Calculated properties

At the r2SCAN+rVV10 level, La2SeS [P4/mmm] shows a selenium electric field gradient (V_zz) of 0.06 ×10²¹ V/m², a quadrupole asymmetry parameter for selenium of 0.00, a sulfur electric field gradient (V_zz) of -0.06 ×10²¹ V/m², a quadrupole asymmetry parameter for sulfur of 0.00, a modulus of the sulfur nuclear quadrupole coupling e²Qq/h of 0.098 MHz and a highest pure quadrupole resonance frequency of sulfur of 0.049 MHz.
According to r2SCAN+rVV10, PSeCl9 [Ima2] has a phosphorus electric field gradient (V_zz) of 0.73 ×10²¹ V/m² and a quadrupole asymmetry parameter for phosphorus of 0.69.
At the DFT-r2SCAN level, Sc3MnRh4 [P4/mmm] shows a manganese electric field gradient (V_zz) of 0.31 ×10²¹ V/m², a quadrupole asymmetry parameter for manganese of 0.00, a modulus of the manganese nuclear quadrupole coupling e²Qq/h of 2.46 MHz and a highest pure quadrupole resonance frequency of manganese of 0.739 MHz.
According to r2SCAN+rVV10, CsMnNpS3 [P2_1/m] has a cesium electric field gradient (V_zz) of -6.43 ×10²¹ V/m², a quadrupole asymmetry parameter for cesium of 0.65, a modulus of the cesium nuclear quadrupole coupling e²Qq/h of 0.533 MHz, a highest pure quadrupole resonance frequency of cesium of 0.109 MHz, a manganese electric field gradient (V_zz) of -3.28 ×10²¹ V/m² and a quadrupole asymmetry parameter for manganese of 0.79.